DFT results

When the etch step (*Si)2(*SiH)SiF + HF(g) + H2O(g) → (*Si)(*SiH)SiF2 + *SiH + H2O(g) (HF breaking the Si-Si back bond, with H2O as the proton's relay) on Si(100)-(2×1) passivated with one H per dimer atom (two per dimer) (1.18 nm² surface cell) is calculated with r2SCAN+rVV10 (remark: the saddle covers only a later part of the step), the difference in zero-point energy between the transition state and the adsorbed state (TS minus adsorbed) is -0.07 eV and the ZPE correction to the transition-state energy (vs. separated reactants) is 0.10 eV.

When the etch step (*O)3SiH + HF(g) + H2O(g) → (*O)3SiF + H2(g) + H2O(g) (HF replacing H, with H2O as the proton's relay) on OH-terminated SiO2(101) (α-cristobalite, single silanols, 4.9 OH nm⁻²) (1.63 nm² surface cell) is calculated with r2SCAN+rVV10, the zero-point energy term ΔZPE in the reaction barrier from the adsorbed state is -0.02 eV, the zero-point energy correction to the TS energy with respect to the isolated reactants is 0.17 eV, the zero-point vibrational energy (ZPVE) correction to the coadsorption energy of the two unreacted molecules is 0.19 eV and the zero-point energy correction to the reaction energy from separated reactants to separated products is -0.14 eV.

We ran r2SCAN+rVV10 on the etch step (*Si)2GeF2 + HF(g) → (*Si)GeF3 + *SiH (HF breaking the Ge-Si back bond; once the site has reacted with 1 HF) on Si0.5Ge0.5(100)-(2×1), with one H on each dimer atom (at a site where one Ge atom starts bonded to F at 1.74, F at 1.76, Si at 2.39, Si at 2.39 Å, 1.22 nm² cell) (remark: one random arrangement of the alloy) and found that its difference in zero-point energy between the transition state and the adsorbed state (TS minus adsorbed) is -0.15 eV, its ZPE correction to the transition-state energy (vs. separated reactants) is -0.08 eV, its ΔZPE of adsorption before reaction is 0.08 eV and its ΔZPE of reaction (separated reactants → product) is 0.02 eV.

We ran r2SCAN+rVV10 on the reaction BH3(g) → BH2* + H* (dissociative adsorption; BH2 goes to the C atom and H to the Si atom) at an atom of a step's edge and a top atom bonded to it (bare Si and bare C) on stepped (000-1) surface of 4H-SiC (bilayer step height), all other surface sites capped by H (2.62 nm² surface cell) and found that its ZPE shift of the forward reaction barrier, from the adsorbed state is -0.01 eV, its ZPE correction to the transition state energy, referenced to the separated reactants is 0.11 eV, its zero-point correction to E_ads before reaction is 0.12 eV and its ΔZPE of reaction (separated reactants → product) is 0.11 eV.